DFT results

rhombohedral MoS2 was studied in r²SCAN+rVV10, where its centroid of the Mo-projected phonon DOS equals 246 cm⁻¹ and its centroid of the S-projected phonon DOS equals 321 cm⁻¹. CoZnSr3O6 (C2/c) was studied in r²SCAN+U, where its centroid of the Sr-projected phonon DOS equals 153 cm⁻¹, its centroid of the Zn-projected phonon DOS equals 158 cm⁻¹, its centroid of the Co-projected phonon DOS equals 343 cm⁻¹ and its centroid of the O-projected phonon DOS equals 389 cm⁻¹. CuSi2P3 (Imm2) was studied in r²SCAN, where its centroid of the Cu-projected phonon DOS equals 158 cm⁻¹, its centroid of the Si-projected phonon DOS equals 348 cm⁻¹ and its centroid of the P-projected phonon DOS equals 321 cm⁻¹. Within r²SCAN+U, CaCoGe2O6 (C2/c) is found to have a centroid of the Ca-projected phonon DOS of 210 cm⁻¹, a centroid of the Co-projected phonon DOS of 206 cm⁻¹, a centroid of the Ge-projected phonon DOS of 296 cm⁻¹ and a centroid of the O-projected phonon DOS of 462 cm⁻¹. Within r²SCAN, AlAgSiO4 (I-4) is found to have a centroid of the Ag-projected phonon DOS of 79 cm⁻¹, a centroid of the Al-projected phonon DOS of 480 cm⁻¹, a centroid of the Si-projected phonon DOS of 587 cm⁻¹ and a centroid of the O-projected phonon DOS of 506 cm⁻¹. CsGdS2 (P63/mmc) was studied in r²SCAN+rVV10, where its centroid of the Cs-projected phonon DOS equals 67 cm⁻¹, its centroid of the Gd-projected phonon DOS equals 108 cm⁻¹ and its centroid of the S-projected phonon DOS equals 212 cm⁻¹. Within r²SCAN, MoTe2O7 (P21/c) is found to have a centroid of the Mo-projected phonon DOS of 271 cm⁻¹, a centroid of the Te-projected phonon DOS of 180 cm⁻¹ and a centroid of the O-projected phonon DOS of 435 cm⁻¹. FeMg2BaH8 (P-3m1) was studied in r²SCAN, where its centroid of the Ba-projected phonon DOS equals 92 cm⁻¹, its centroid of the Mg-projected phonon DOS equals 243 cm⁻¹, its centroid of the Fe-projected phonon DOS equals 271 cm⁻¹ and its centroid of the H-projected phonon DOS equals 1059 cm⁻¹.